First-principles data

- monoclinic HfTiO4 (P2/c, #13): r2SCAN, of the electrons alone, at long wavelengths refractive index 2.321, birefringence 0.136 [measured: HfTiO4 (orthorhombic, Pbcn): refractive index 2.2 (film, at 550 nm, annealed, XPS Hf:Ti 0.38:0.62)]
- hexagonal Sm3WO6(BO3) (P6_3, #173): r2SCAN, of the electrons alone, at long wavelengths refractive index 2.036, birefringence 0.023
- tetragonal NaAgSe (P4/nmm, #129): r2SCAN, of the electrons alone, at long wavelengths refractive index 2.631, birefringence 0.229
- monoclinic Li2ZnF4 (C2/m, #12): r2SCAN, of the electrons alone, at long wavelengths refractive index 1.414, birefringence 0.050
- hexagonal DyGaO3 (P6_3cm, #185): r2SCAN, of the electrons alone, at long wavelengths refractive index 1.983, birefringence 0.004
- rhombohedral LaWN3 (R3c, #161): r2SCAN, of the electrons alone, at long wavelengths refractive index 3.390, birefringence 0.414
- InSbF6 (R-3): r2SCAN, of the electrons alone, at long wavelengths refractive index 1.643, birefringence 0.035
- orthorhombic NbO(PO4): r2SCAN, of the electrons alone, at long wavelengths refractive index 1.958, birefringence 0.109
- LiPaN2 (R-3m): r2SCAN, of the electrons alone, at long wavelengths refractive index 2.860, birefringence 0.465
- tetragonal CuBr (P4/nmm, #129): r2SCAN, of the electrons alone refractive index 2.086, birefringence 0.185 [measured: CuBr (cubic, F-43m): refractive index 2.12]
- tetragonal C3N4 (I-42m, #121): r2SCAN, of the electrons alone refractive index 2.253, birefringence 0.011
- tetragonal AgLuTe2 (P-42_1m, #113): r2SCAN, of the electrons alone refractive index 3.125, birefringence 0.132
- tetragonal CdAl2O4 (I-4, #82): r2SCAN, of the electrons alone, at long wavelengths refractive index 1.726, birefringence 0.022
- monoclinic CoAlV2O8 (Cm, #8): PBE, of the electrons alone, at long wavelengths refractive index 2.991, birefringence 0.864
- cubic CsXeF7 (P2_13, #198): r2SCAN, of the electrons alone, at long wavelengths refractive index 1.561, birefringence 0.000
- tetragonal Na2CdSiS4 (I-4, #82): r2SCAN, of the electrons alone, at long wavelengths refractive index 1.995, birefringence 0.017
- orthorhombic RbNbWO6 (Imma, #74): r2SCAN, of the electrons alone, at long wavelengths refractive index 2.240, birefringence 0.008
- orthorhombic LiAlBr4 (Cmcm, #63): r2SCAN, of the electrons alone refractive index 1.732, birefringence 0.027
- rhombohedral AgI (R3m, #160): r2SCAN, of the electrons alone, at long wavelengths refractive index 2.465, birefringence 0.090 [measured: AgI (iodyrite, P63mc): size of the birefringence 0.01 (single crystal, at 589 nm); AgI (phase not stated): refractive index 2.21 (at 589 nm)]
- delafossite CuAlO2 (R-3m, #166): r2SCAN, of the electrons alone, at long wavelengths refractive index 2.290, birefringence 0.358
- monoclinic LiNb3O8 (P2_1/c, #14): HSE06, of the electrons alone, at long wavelengths refractive index 2.175, birefringence 0.097
- Lu2O2(CO3) (Cmcm): r2SCAN, of the electrons alone, at long wavelengths refractive index 1.883, birefringence 0.117
- monoclinic Cs2BiReO6 (C2/c, #15): r2SCAN, of the electrons alone, at long wavelengths refractive index 1.728, birefringence 0.115
- orthorhombic KLi2Br3 (Cmc2_1, #36): r2SCAN, of the electrons alone, at long wavelengths refractive index 1.567, birefringence 0.009